Calculated properties

When Zr2Ag3 (I4/mmm) is calculated with HISS, the density of states within about 0.2 eV of the Fermi level is 0.734 states/eV per atom. We ran HSEsol+SOC on PScZr (P4/nmm, no. 129) (on the lattice of ScTiP) and found that its density of states within about 0.2 eV of the Fermi level is 0.594 states/eV per atom. When Cd₄SnTe₅ (R-3m, no. 166) (on the lattice of Pb4SnTe5) is calculated with r2SCAN+rVV10, the density of states within about 0.2 eV of the Fermi level is 0.195 states/eV per atom. We ran OFR2 on AuHfMnTi (P4mm, no. 99) (on the lattice of HfTiMnNi) and found that its density of states within about 0.2 eV of the Fermi level is 0.729 states/eV per atom and its mean Fermi velocity is 3.621 10⁵ m/s.